Compound	Space group	Functional	Remark	Result
GaMoO2	P2/c	r²SCAN	-	largest site-resolved magnetic moment 0.42 μB; μ_0M 0.00 T; absolute value of the spin polarization at E_F 0.00 %
Sr2FeO3F	P4/nmm	r2SCAN+U	-	largest site-resolved magnetic moment 3.78 μB; μ_0M 0.00 T; E(lowest non-FM order) − E(FM) -214 meV per magnetic atom
Sn7WO16	R-3	r2SCANh	the magnetic order is undecided	largest site-resolved magnetic moment 0.87 μB; μ_0M 0.09 T; E(lowest non-FM order) − E(FM) 1 meV per magnetic atom
Mn₂RhTe₆	C2/m, monoclinic	r2SCAN+rVV10	-	largest site-resolved magnetic moment 3.58 μB; μ_0M 0.30 T; absolute value of the spin polarization at E_F 34 %; E(lowest non-FM order) − E(FM) 7 meV per magnetic atom
V₄Zn₅	I4/mmm, tetragonal	r2SCAN+rVV10	the magnetic order is undecided	largest site-resolved magnetic moment 0.72 μB; μ_0M 0.00 T; absolute value of the spin polarization at E_F 0.00 %; E(lowest non-FM order) − E(FM) -1 meV per magnetic atom
ordered Ba₂CrW₀.₅Mo₀.₅O₆	R3̄m, rhombohedral	r²SCAN	the magnetic order is undecided	largest site-resolved magnetic moment 2.23 μB; μ_0M 0.18 T; absolute value of the spin polarization at E_F 100 %
AcBi₁₆Gd₁₅O₄₈	R3, rhombohedral	r²SCAN	the magnetic order is undecided	largest site-resolved magnetic moment 6.85 μB; μ_0M 0.06 T; E(lowest non-FM order) − E(FM) -3 meV per magnetic atom
La4RhTe3	P2/c	r2SCAN+rVV10	the magnetic order is undecided	largest site-resolved magnetic moment 0.08 μB; μ_0M 0.04 T; absolute value of the spin polarization at E_F 39 %; E(lowest non-FM order) − E(FM) 4 meV per magnetic atom
AuO₃₂Sn₈W₇	P1, triclinic	r²SCAN	the magnetic order is undecided	largest site-resolved magnetic moment 0.10 μB; μ_0M 0.02 T
Co₃Mn₂Si	P6₃/mmc, hexagonal	r²SCAN	-	largest site-resolved magnetic moment 3.73 μB; μ_0M 1.99 T; absolute value of the spin polarization at E_F 48 %; E(lowest non-FM order) − E(FM) 53 meV per magnetic atom
CaCrF4	I4/mcm	GGA-PBEsol	-	largest site-resolved magnetic moment 2.97 μB; μ_0M 0.00 T; E(lowest non-FM order) − E(FM) -2 meV per magnetic atom
IrMg₂NiO₆	P2₁/c, monoclinic	r²SCAN	-	largest site-resolved magnetic moment 1.22 μB; μ_0M 0.12 T; absolute value of the spin polarization at E_F 99 %; E(lowest non-FM order) − E(FM) -73 meV per magnetic atom
Ti7MoCo16Ge8	Fm-3m	r²SCAN	-	largest site-resolved magnetic moment 1.29 μB; μ_0M 0.53 T; absolute value of the spin polarization at E_F 100 %; E(lowest non-FM order) − E(FM) 161 meV per magnetic atom
Al2VO5	Cmcm	r²SCAN	the magnetic order is undecided	largest site-resolved magnetic moment 0.78 μB; μ_0M 0.15 T; E(lowest non-FM order) − E(FM) 0.0 meV per magnetic atom
GaGdGe	P3m1, trigonal	r²SCAN	-	largest site-resolved magnetic moment 7.08 μB; μ_0M 0.00 T; absolute value of the spin polarization at E_F 0.00 %; E(lowest non-FM order) − E(FM) -18 meV per magnetic atom
Zr6NiGa2	P-62m	r²SCAN	the magnetic order is undecided	largest site-resolved magnetic moment 0.05 μB; μ_0M 0.05 T; absolute value of the spin polarization at E_F 19 %; E(lowest non-FM order) − E(FM) 0.0 meV per magnetic atom
Cr₂O₆Pd	Pnnm, orthorhombic	r²SCAN	-	largest site-resolved magnetic moment 1.66 μB; μ_0M 0.00 T; E(lowest non-FM order) − E(FM) -15 meV per magnetic atom
F₄₈Hf₇Sn₈V	I4/mmm, tetragonal	r2SCAN0	the magnetic order is undecided	largest site-resolved magnetic moment 0.77 μB; μ_0M 0.01 T
AgO₄₈Si₂₃	P1, triclinic	r²SCAN	the magnetic order is undecided	largest site-resolved magnetic moment 0.80 μB; μ_0M 0.04 T; E(lowest non-FM order) − E(FM) 0.0 meV per magnetic atom
MnSe₈Ti₃	R3̄m, rhombohedral	r2SCAN+rVV10	-	largest site-resolved magnetic moment 3.30 μB; μ_0M 0.14 T; absolute value of the spin polarization at E_F 56 %; E(lowest non-FM order) − E(FM) 10 meV per magnetic atom
perovskite CaMoO₃	-	r²SCAN	-	largest site-resolved magnetic moment 0.86 μB; μ_0M 0.00 T; absolute value of the spin polarization at E_F 0.00 %; E(lowest non-FM order) − E(FM) -90 meV per magnetic atom
FeMoO4Cl	P4/nmm	r2SCAN+U+rVV10	-	largest site-resolved magnetic moment 3.93 μB; μ_0M 0.00 T; E(lowest non-FM order) − E(FM) -38 meV per magnetic atom
Na4CuTeO6	P2/c	r²SCAN	the magnetic order is undecided	largest site-resolved magnetic moment 0.66 μB; μ_0M 0.08 T; E(lowest non-FM order) − E(FM) -1 meV per magnetic atom
Gd6Zn23	Fm-3m	r2SCAN+rVV10	-	largest site-resolved magnetic moment 7.19 μB; μ_0M 0.00 T; absolute value of the spin polarization at E_F 0.00 %; E(lowest non-FM order) − E(FM) -30 meV per magnetic atom
CaGdO₁₂P₃Th	P1, triclinic	r²SCAN	the magnetic order is undecided	largest site-resolved magnetic moment 6.89 μB; μ_0M 0.38 T; E(lowest non-FM order) − E(FM) 0.0 meV per magnetic atom
BiMoO₄	P1̄, triclinic	r²SCAN	-	largest site-resolved magnetic moment 0.43 μB; μ_0M 0.00 T; E(lowest non-FM order) − E(FM) -5 meV per magnetic atom
F₄₈Mn₂₃Sr	P1, triclinic	r2SCAN+U	-	largest site-resolved magnetic moment 4.26 μB; μ_0M 0.06 T; E(lowest non-FM order) − E(FM) -17 meV per magnetic atom
Ba₂₄HfMo₇O₄₈	P1, triclinic	r²SCAN	the magnetic order is undecided	largest site-resolved magnetic moment 0.70 μB; μ_0M 0.02 T; E(lowest non-FM order) − E(FM) 0.0 meV per magnetic atom
Al₃₅As₁₈P₁₈W	Pm, monoclinic	r2SCANh	the magnetic order is undecided	largest site-resolved magnetic moment 0.53 μB; μ_0M 0.01 T
CrAl6	Cmcm	revTPSS	the magnetic order is undecided	largest site-resolved magnetic moment 0.55 μB; μ_0M 0.06 T; absolute value of the spin polarization at E_F 46 %; E(lowest non-FM order) − E(FM) 8 meV per magnetic atom
Ba₂HgNi₂	Cmmm, orthorhombic	r²SCAN	the magnetic order is undecided	largest site-resolved magnetic moment 0.36 μB; μ_0M 0.00 T; absolute value of the spin polarization at E_F 0.00 %; E(lowest non-FM order) − E(FM) -1 meV per magnetic atom
Cu₈O₁₆Sr₇V	Imm2, orthorhombic	r2SCAN+U	-	largest site-resolved magnetic moment 1.56 μB; μ_0M 0.06 T; absolute value of the spin polarization at E_F 2 %; E(lowest non-FM order) − E(FM) -43 meV per magnetic atom